First-principles data

[DFT-r2SCAN] a-InGaZnO (In:Ga:Zn = 1:4:1), In atom (with a share of the trapped electrons; neighbours O at 2.05, 2.14, 2.34 and 2.41 Å; nearest metal Ga at 2.78 Å; 1.84 Å from the defect) at an O vacancy (charge 0; the missing O was bonded to 3 In and 1 Ga; nearest metals Ga at 1.6 Å, In at 1.8 Å, In at 2.6 Å, In at 2.7 Å and Ga at 3.2 Å) (remark: a learned potential made the glass): gain of s electrons in the atom's sphere (relative to the same atom without the defect) = 0.09
[DFT-r2SCAN] amorphous Ga-Zn oxide (Ga:Zn = 1:1), Ga atom (with a share of the trapped electrons; neighbours O at 1.86, 1.91 and 1.91 Å; nearest metal Zn at 2.57 Å; 1.55 Å from the defect) at an O vacancy (charge 0; the missing O was bonded to 1 Ga and 2 Zn; nearest metals Ga at 1.5 Å, Zn at 1.6 Å, Zn at 1.7 Å, Zn at 3.5 Å and Zn at 3.6 Å) (remark: a learned potential made the glass): gain of s electrons in the atom's sphere (relative to the same atom without the defect) = 0.08